{"formula": "clean ruthenium (0001) surface", "case": "reaction EtSH → C2H5S* + H* (by C-H scission; EtSH = ethanethiol), 1.01 nm² cell", "xc": "r2SCAN+rVV10", "remark": "not checked against measurements", "ΔEr for forming the adsorbed products from the non-interacting reactants, with the surface annealed [eV]": -2.23}
{"formula": "the reaction H2* + I* → HI* + H* on Si-terminated tetragonal MoSi2(112)", "xc": "optB88-vdW//rev-vdW-DF2", "remark": "not checked against measurements", "ΔE_rxn (species adsorbed separately) [eV]": 0.82}
{"formula": "reaction Al(N(CH3)2)(CH3)* → Al(N(CH3)2)* + CH3* on Mo(321)", "xc": "rev-vdW-DF2", "remark": "this method puts whole depositions too far uphill", "ΔE_rxn (species adsorbed separately) [eV]": -0.71}
{"formula": "α-cristobalite SiO2(101) with 4.9 single Si-OH groups per nm²", "case": "reaction O-H* + Hf(NEt2)4 → O-Hf(NEt2)3* + HNEt2 (first ligand exchange), 1.63 nm² cell", "xc": "HSE06-D3(BJ)//r2SCAN+rVV10", "remark": "not checked against measurements; other bonds change too", "net reaction energy including product desorption, from separated reactants to separated products [eV]": -2.83}
{"formula": "cleavage of CH2CHCH* into C2H2* and CH2* on δ-Ni2Si(100) terminated by Ni (axis convention b < a < c)", "xc": "RPBE//rev-vdW-DF2", "remark": "not checked against measurements", "ΔE_rxn (species adsorbed separately) [eV]": 0.64}
{"formula": "N2H4* decomposition to NH2NH* and H* on the (111) face of rhodium carrying 1.9 acetylacetonate groups per square nanometer", "case": "1.57 nm² cell, acac: acetylacetonate", "xc": "rev-vdW-DF2", "remark": "not checked against measurements", "ΔE_rxn (species adsorbed separately) [eV]": 0.15}
{"formula": "CH2CH2OH* dissociation to CH2CHOH* + H* at the (111) surface of iridium", "xc": "rev-vdW-DF2", "remark": "not checked against measurements", "ΔE_rxn (species adsorbed separately) [eV]": -0.23}
{"formula": "C2H4* dissociation to CH2CH* + H* at the (0001) surface of cobalt", "xc": "optB88-vdW//rev-vdW-DF2", "remark": "not checked against measurements", "ΔE_rxn (species adsorbed separately) [eV]": 0.08}
{"formula": "H-terminated Si(111) with one H per top-layer Si atom", "case": "etch step (*Si)SiF3 + F2(g) → *SiF + SiF4(g) (F2 breaking the last Si-Si back bond), 1.15 nm² cell", "xc": "HSE06-D3(BJ)//r2SCAN+rVV10", "remark": "not checked against measurements", "reaction energy ΔE = E(separated products) − E(separated reactants) [eV]": -7.64}
{"formula": "CCCHCO* → CHCC* + CO* on Si-terminated CoSi2(111)", "xc": "RPBE//rev-vdW-DF2", "remark": "not checked against measurements", "ΔE_rxn (species adsorbed separately) [eV]": -0.37}
{"formula": "dissociation of adsorbed CH3NH into adsorbed CH3N and H on the N/Ti-terminated TiN(100) surface", "xc": "optB88-vdW//rev-vdW-DF2", "remark": "not checked against measurements", "ΔE_rxn (species adsorbed separately) [eV]": 0.92}
{"formula": "otherwise clean Si(001)-2×1, with its top layer of Ge", "case": "reaction SiHCl* → SiCl* + H* (decomposition of an adsorbed fragment; the group's H moves to a surface Ge atom that is bonded to its site) bridging neighbouring atoms of two dimers in one row (Ge and Ge), 2.36 nm² cell", "xc": "r2SCAN+rVV10", "remark": "not checked against measurements; a state with two lone dangling bonds may have a lower, spin-polarized form; the initial surface has a lower form", "reaction energy, E(products) − E(reactants) [eV]": 0.06}
{"formula": "bare amorphous HfO2 surface", "case": "etch step (*F)3(*O)2(*OH)HfF → the surface without it + HfF4(g) (HfF4 leaving; once the site has reacted with 4 HF), 1.19 nm² cell", "xc": "rev-vdW-DF2//r2SCAN+rVV10", "remark": "not checked against measurements; one patch of a glass that a learned potential made", "E_rxn to the isolated products [eV]": 3.21}